DFT results

formula	space group	case	functional	remark	substitution energy [eV]
Nb6PtAg	Pm-3	Ni substituting for Pt, 1 in 4	r2SCAN	-	1.7
intermetallic Ca3Pt4Ga4	I-42m, #121	Hg_{Ga} defect, 1 of 12 replaced	LDA	doubtful: it includes the strain energy of another functional's geometry	0.8
γ-Ba4Ta2O9	P63/m, #176	Mn_{Ta} defect, 1 of 4 replaced	PBEsol	-	5.6
scandium rhodium phosphide (ScRh6P4)	P-6, #174	Ru_{Rh} defect (11-fold site), 1 of 18 replaced	optPBE-vdW	doubtful: it includes the strain energy of another functional's geometry	0.2
intermetallic TiCoPdGa	I-4m2, #119	Ge_{Ga} defect, 1 of 8 replaced	BEEF-vdW	doubtful: it includes the strain energy of another functional's geometry	0.3
VMoMnFeAl	R3m, #160	In_{Al} defect, 1 of 7 replaced	rMS-RPBEl	doubtful: it includes the strain energy of another functional's geometry	1.9
PdSe2	Pa-3	As substituting for Pd, 1 in 8	HSE06	-	1.6
Zr6RuBi2	P31m	Hf substituting for Zr (14-fold site), 1 in 18	PET-OMAD-S (machine-learned potential)	-	0.1
sodium bismuth tantalum oxide (NaBi2TaO6)	R3, #146	Zr_{Ta} defect, 1 of 4 replaced	r2SCAN+D3(BJ)	doubtful: it includes the strain energy of another functional's geometry	0.7
Cd3AsI3	Pm, #6	Zn_{Cd} defect (site 3 of 3), 1 of 12 replaced	HSE06	doubtful: it includes the strain energy of another functional's geometry	-0.1
intermetallic Mg2Ag3Cd3	P-6m2, #187	Ga_{Cd} defect, 1 of 9 replaced	PET-OMAD-S (machine-learned potential)	-	0.0
Rb2InBiI6	R3	Br substituting for I (site 2 of 2), 1 in 24	r2SCAN	-	-0.4
Cd2HgS2Se	Cmc21, #36	Al_{Hg} defect, 1 of 6 replaced	PBEsol	-	-1.0
LiNbO2	P63/mmc	Pt substituting for Li, 1 in 8	r2SCAN	doubtful	6.1
Cu2ZnSnSe4 (CZTSe)	I-42m, #121	W_{Cu} defect, 1 of 8 replaced	r2SCAN	-	3.3
SnGe4Si	Pm, #6	Sb_{Sn} defect (next to 3 Ge and 1 Si), 1 of 4 replaced	rev-vdW-DF2	doubtful: it includes the strain energy of another functional's geometry	0.4